Within DFT (PBEsol), BaSrMg4O6 (C2/m) is found to have an electron band mass of 0.77 m0.
S1 Se5 Sn2 Ti1 (P3m1, trigonal) was studied in r2SCAN+rVV10 (remark: doubtful), where its electron band mass equals 0.81 m0.